{"compound": "H-terminated Ge(111) (one H per surface Ge atom)", "system": "etch step (*Ge)GeH2F + H2O(g) → *GeH + GeH2F(OH)(g) (H2O breaking the last Ge-Ge back bond), 1.25 nm² surface cell", "method": "r2SCAN+rVV10", "remark": "this method missed its lab check on barriers", "activation energy E_a with respect to the adsorbed reactant state [eV]": 1.59, "energy of the transition state with respect to the infinitely separated reactants [eV]": 1.24, "E(TS) − E(adsorbed products) [eV]": 1.13, "effective activation energy E_a,eff (largest rise from any state to any subsequent state, desorption included) [eV]": 1.59}
{"compound": "Mg/W-codoped HfO2 in the antipolar Pbca phase, 3.12 cation% Mg and 3.12 cation% W", "system": "σ = 0, single SQS configuration, Hf30MgWO64", "method": "DFT (LDA)", "remark": "not checked against measurements", "energy above the polar orthorhombic phase (Pca2_1) [meV per formula unit]": -18.8}
{"compound": "alpha-Al2O3", "system": "Mo-on-Al substitution (MoAl), total magnetic moment 0 μB for q = -3 and 1 μB for q = -4, metastable configuration at q = -3", "method": "HISS", "remark": "a lower electronic state was found; an unsure charge correction; such values missed their lab check", "classical (Franck-Condon) emission energy for radiative electron capture at charge -3 [eV]": 1.19, "vertical excitation energy from the defect level to the CBM, initial charge state -4 [eV]": 3.42, "E_em^vert (h⁺ capture, initial q = -4) [eV]": 6.02, "E_abs for hole photoemission to the valence band from q = -3 (vertical) [eV]": 8.26}
{"compound": "adsorbed Nb monomer on fully H-capped Si(111) (one H per topmost Si)", "system": "incl. any reaction with the surface", "method": "r2SCAN+rVV10", "remark": "this method missed its lab check; it reacts with the surface, and a lower structure may well be missing", "E_bind vs. free atom (> 0 if bound) [eV]": 3.77}
{"compound": "hexagonal La2O3", "space_group": "P-3m1", "system": "Hf on La's site next to a vacancy of O, in its lowest form at each charge", "method": "DFT-HSE06", "remark": "not checked against measurements", "variation in defect formation energy with Fermi level at the top of the valence band, charge state +1, isotropic volume change of -1.5% [meV]": -35, "variation in defect formation energy with Fermi level at the top of the valence band, charge state +1, isotropic volume change of +1.5% [meV]": 16, "formation enthalpy change of the defect in charge state +1 with -2% equibiaxial strain in the (001) plane, Fermi energy at the valence-band edge [meV]": -132, "formation enthalpy change of the defect in charge state +1 with +2% equibiaxial strain in the (001) plane, Fermi energy at the valence-band edge [meV]": 169, "strain-induced shift in formation energy for the lowest-energy defect orientation, uniaxial stress along [100], -1% strain, q = +1, E_F = E_VBM [meV]": -20, "strain-induced shift in formation energy for the lowest-energy defect orientation, uniaxial stress along [100], +1% strain, q = +1, E_F = E_VBM [meV]": 2}
{"compound": "tetragonal SrTiO3", "system": "Os-on-Ti substitution (OsTi), charge 0, spin 1, about C1 symmetry, nucleus: Os with 6 O at 1.93 to 2.00 Å, part of the defect and with the most spin", "method": "DFT-HSE06", "remark": "transition-metal guests' couplings missed their lab check; much of the isotropic part may be the PAW potential's error; the PAW potential made test molecules' isotropic parts too large; some of the distortion may be the host's own; the orbital term is left out, and may be large; the isotropic part lacks core polarization; in a test radical the isotropic part was over 25% off the all-electron value", "isotropic hyperfine parameter a of ¹⁸⁹Os [MHz]": -332}
{"compound": "B1 PbSe", "system": "As in an interstitial position (As_i)", "method": "r2SCAN+rVV10 with HSE06 band edges", "remark": "a lower state may be missing; a charge may not be stable; a further charge may be stable; this method missed its lab check", "highest thermodynamically stable charge state [e]": 3}
{"compound": "SiHCl3* on Ni/Si-terminated NiSi(111) bearing 1.3 pre-adsorbed N,N′-diisopropylacetamidinate (iPr-amd) ligands per nm²", "system": "1.54 nm² cell, iPr-amd: N,N'-diisopropylacetamidinate", "method": "RPBE//rev-vdW-DF2", "remark": "the same calculation in rev-vdW-DF2 missed its lab check on clean surfaces", "E_ad (negative = bound) [eV]": 0.47}
{"compound": "ZrB2", "space_group": "P6/mmm", "system": "Au migration by the interstitial mechanism", "method": "RPBE on r2SCAN geometries", "remark": "not checked against measurements; a lower path may be missing", "barrier to migration parallel to the (001) plane [eV]": 4.64, "upper bound on the barrier to 3D long-range migration, E_m [eV]": 4.95, "E_m for the direct interstitial mechanism, solute never residing on a host site [eV]": 0.38}
{"compound": "(0001) surface of β-Si3N4 terminated by NH2 (6.0 nm⁻²) and NH (6.0 nm⁻²)", "system": "etch step (*N)SnF3 + HCl(g) → *NH + SnClF3(g) (HCl breaking the last Sn-N back bond; once the site has reacted with 2 HF; Sn in place of the reacting Si atom; the site also has a dative bond to *NH; the site also has a dative bond to *NH2), 1.50 nm² surface cell", "method": "HSE06-D3(BJ)//r2SCAN+rVV10", "remark": "r2SCAN+rVV10 missed its lab check on barriers; a higher saddle may lie on the way; a proton is already shared or passed in the adsorbed state; the saddle covers only a later part of the step", "activation energy E_a with respect to the adsorbed reactant state [eV]": 1.39}
{"compound": "an O vacancy with 2 N in place of 2 O beside it near the interface of amorphous Al2O3 on ZnO(11-20)", "system": "0.5 Å into the amorphous Al2O3 from interface 1", "method": "HISS", "remark": "one site in one model; the same calculation in HSE06 missed its lab check", "defect transition level (+1/0) above E_V of ZnO [eV]": 2.71}
{"compound": "bare Rh(111) surface", "system": "ordered monolayer of the carboxylic acid C13H10O2 (R-COOH → RCOO* + ½ H2, R = biphenyl-4-yl), surface density 3.22 molecules per nm², 1 in each cell", "method": "optB88-vdW on rev-vdW-DF2 geometries", "remark": "not checked against measurements; noisy by about 0.05 eV", "Φ_bare [eV]": 5.46}
{"compound": "SiO2(101) (α-cristobalite, 4.9 single silanols/nm²)", "system": "band of the O-H stretch of weakly hydrogen-bonded OH bonded to Si (the lower in wavenumber of 2 such; one mode per cell) at the reacting site before the step O-H* + Hf(MeCp)2Me(OMe) → O-Hf(MeCp)2Me* + MeOH, cell area 1.6 nm²", "method": "r2SCAN+rVV10", "remark": "not checked against measurements", "I_IR per cell (E ⊥ surface) [km/mol]": 17}
{"compound": "free-standing ZrO2 slab (parent phase: polar orthorhombic Pca21, orientation: (100), cation layers: 3)", "system": "bulk P ∥ c, clean slab", "method": "LDA on r2SCAN+rVV10 geometries", "remark": "not checked against measurements; it may have no barrier to the lower form; only metastable", "surface energy γ (mean of both faces) [J/m^2]": 2.1, "total energy relative to the bulk m-phase (P21/c) [meV per cation]": 1141.6, "vacuum-level difference ΔE_vac between the two sides (absolute value) [eV]": 0.21}
{"compound": "amorphous indium gallium zinc oxide with an atomic ratio of In:Ga:Zn = 1:1:2", "system": "O atom (bonded to 1 In, 1 Ga and 1 Zn; 3.71 Å from the defect) at an O vacancy holding one H (charge +1; as H on metal; the missing O was bonded to 2 Ga and 1 Zn; nearest metals Ga at 1.8 Å, Zn at 2.2 Å, Ga at 2.9 Å, Zn at 3.1 Å and Zn at 3.2 Å)", "method": "DFT-r2SCAN", "remark": "not checked against measurements; a learned potential made the glass; includes a lasting rearrangement of the glass; without the cell's charged background, about 0.2 eV higher per unit of positive charge; with the core hole its sign may differ", "O 1s BE shift (initial state only) vs. mean O BE of the defect-free film [eV]": 0.07, "initial-state ΔBE(O 1s) vs. the same atom without the defect [eV]": 0.34}
{"compound": "AlI3 on Al/Sc-terminated Al3Sc(111) with 8.6 preadsorbed Cl atoms/nm²", "system": "surface cell area 1.16 nm²", "method": "r2SCAN+rVV10//rev-vdW-DF2", "remark": "the same calculation in rev-vdW-DF2 missed its lab check on clean surfaces; it binds differently on the clean surface", "change in adsorption energy relative to the clean surface (positive = weaker binding) [eV]": 1.70}
{"compound": "amorphous InZnO_x (In/Zn = 1/3)", "system": "O atom (neighbours Zn at 1.89 Å (which has 3 O), Zn at 2.07 Å (4 O), In at 2.17 Å (6 O), In at 2.26 Å (5 O); 2.56 Å from the defect) at an O vacancy (charge +2; the missing O was bonded to 1 In and 3 Zn; nearest metals Zn at 2.2 Å, Zn at 2.2 Å, In at 2.6 Å, Zn at 2.6 Å and Zn at 3.5 Å)", "method": "LAK ΔSCF on r2SCAN geometries", "remark": "not checked against measurements; a learned potential made the glass; without the cell's charged background, about 0.2 eV higher per unit of positive charge", "O 1s XPS binding energy shift vs. the mean over O atoms in the defect-free film [eV]": 0.54}
{"compound": "monoclinic HfO2", "system": "Ta–La complex (TaHf–LaHf), charge -1, spin 1/2, about C1 symmetry, nucleus: O with 1 Hf at 2.01 Å, 1 Ta at 2.02 Å and 1 La at 2.40 Å, 2.02 Å from the atom with the most spin", "method": "DFT-HSE06", "a_iso(¹⁷O) [MHz]": 4.68, "anisotropic ¹⁷O hyperfine coupling constant b (A∥ = a + 2b) [MHz]": -3.82, "¹⁷O quadrupole coupling constant [MHz]": -2.21, "η": 0.75, "net spin within the atom's Voronoi cell [electrons]": 0.040, "spin-up minus spin-down s occupation in the atom's PAW sphere [electrons]": -0.001}
{"compound": "a single Bi adatom at an A step (with a square microfacet) of Pd(111)", "method": "r2SCAN+rVV10", "remark": "this method missed its lab check on barriers; the slab's magnetism may be an artefact", "hopping activation energy on the upper side of the step, on the terrace [eV]": 0.107, "step-edge diffusion barrier (hopping along the step's foot) [eV]": 0.392, "barrier for adatom descent by rolling over the step edge, from the upper-edge site [eV]": 0.819, "Ehrlich-Schwoebel (ES) barrier, hopping mechanism, as descent saddle minus terrace saddle [eV]": 0.869, "downhill exchange barrier at the step, from the upper edge [eV]": 0.247, "Ehrlich-Schwoebel (ES) barrier, exchange mechanism, as descent saddle minus terrace saddle [eV]": 0.297}
{"compound": "Al(CH3)2Cl adsorbed on Al/Ni-terminated NiAl(110) precovered with 1.2 iPr-amd per nm²", "system": "1.64 nm² cell, iPr-amd: N,N'-diisopropylacetamidinate", "method": "optB88-vdW//rev-vdW-DF2", "remark": "the same calculation in rev-vdW-DF2 missed its lab check on clean surfaces; the clean surface's cell may differ in width", "change in adsorption energy relative to the clean surface (positive = weaker binding) [eV]": 0.27}
{"compound": "the reaction CH3NCH2* → CH3NCH* + H* on Al/Cu-terminated θ-CuAl2(101)", "method": "optB88-vdW//rev-vdW-DF2", "remark": "not checked against measurements", "ΔE of reaction with adsorbates at infinite separation [eV]": 0.34}
{"compound": "T-phase (P42/nmc) ZrO2 (101) film with 6 layers of metal ions and vacuum on both sides", "system": "indexed on a 3.6 × 3.6 × 5.2 Å cell, with 2 H2O taken up on each face, doped with 1 La for Zr and 1 interstitial H per 45 Å² cell, dopants in the outermost cation layer", "method": "one-shot HSE06 on r2SCAN+rVV10 orbitals and geometries", "remark": "not checked against measurements; includes a lasting rearrangement of the host", "energy of solution of hexagonal La2O3 with uptake of H2O and formation of monoclinic ZrO2 [eV per La]": -1.568}
{"compound": "reaction Zr(N(CH3)2)2* → Zr(CH3NCH2)(N(CH3)2)* + H* on Al-terminated D023-ZrAl3(110)", "method": "rev-vdW-DF2", "remark": "this method puts whole depositions too far uphill", "ΔE of reaction with adsorbates at infinite separation [eV]": 0.00}
{"compound": "F-substituted a-InGaZnO4 (initially bare, 3.4 O nm⁻² replaced, 2 F for each)", "system": "removal of one surface atom as InF3(g), 1.16 nm² surface cell", "method": "HSE06//r2SCAN+rVV10", "remark": "not checked against measurements; a rebuilt layer, which a real surface needn't reach; an upper bound; one patch of a glass that a learned potential made", "lowest-energy removal cost among the sites examined, any ligands taken off the surface [eV]": 4.21}